Simulation summary

IrCo₅ [Cm], (010) slab, t_film = 6.4 Å / DFT-PBEsol / WF 4.63 eV
Ba4NiPt7P12 [P-1] / PET-OMat-S (machine-learned potential) / G_VRH 35.02 GPa / Hill-averaged Young's modulus 92.29 GPa / maximum phonon frequency at Γ (simulation cell) 474.1 cm^-1 / mixing enthalpy with respect to P21/c BaPt₂P₃ and P21/c BaNi₂P₃ 9.832 meV atom⁻¹ / ν_VRH 0.318 / isotropic aggregate VP 4.292 km s⁻¹
HfSSe [C2/c], sheet, 2 layers / rMS-RPBEl (remark: doubtful) / conduction-band effective mass 0.41 m_e
NbWMo₂Si₂Ge₆ [Imm2] / DFT-r2SCAN / ρ 8.907 g/cm³ / ⟨dNN⟩ 2.669 Å / lattice parameter a 4.678 Å / b lattice parameter 9.355 Å / c lattice constant 8.184 Å / average distance from W to its 10 nearest neighbors 2.696 Å